Simulation summary

[r2SCAN meta-GGA] AlGa2Ho4Si2 (C2/m): ΔE_f = -0.8 eV atom⁻¹
[r2SCAN meta-GGA] V7W2Ge (Cmmm): ΔE_f = -0.1 eV atom⁻¹
[r2SCAN meta-GGA] ordered YRhHg1.5Zn2.5 (Pm): ΔE_f = -0.4 eV atom⁻¹
[r2SCAN+rVV10] AlGa2SbTe6 (P1): ΔE_f = -0.3 eV atom⁻¹
[r2SCAN+rVV10] GeBi (P-3m1): ΔE_f = 0.2 eV atom⁻¹
[r2SCAN meta-GGA] RhCa2Si (Cc): ΔE_f = -0.7 eV atom⁻¹
[r2SCAN meta-GGA] RhMo4B4 (C2/m): ΔE_f = -0.5 eV atom⁻¹
[r2SCAN meta-GGA] ScMnN2 (P-3m1): ΔE_f = -1.1 eV atom⁻¹
[r2SCAN meta-GGA] Ti2Hf5B2 (Cmmm): ΔE_f = -0.3 eV atom⁻¹
[r2SCAN+U] Fe3V2O8 (Cmc21): ΔE_f = -2.0 eV atom⁻¹
[r2SCAN meta-GGA] Na2Ru2Ge2B (I4/mmm): ΔE_f = -0.2 eV atom⁻¹
[r2SCAN meta-GGA] AlCo4 (I4/m): ΔE_f = -0.1 eV atom⁻¹
[r2SCAN meta-GGA] Al6B (P-3m1): ΔE_f = 0.1 eV atom⁻¹
[r2SCAN meta-GGA] MnYC2 (Amm2): ΔE_f = -0.4 eV atom⁻¹
[r2SCAN+rVV10] Ta3Sb4 (I-43d): ΔE_f = 0.4 eV atom⁻¹
[r2SCAN+rVV10] S (R-3): ΔE_f = 0.0 eV atom⁻¹; vs expt.: S (monoclinic, P21/c): formation enthalpy 0.3 kJ/mol (298 K, calorimetry)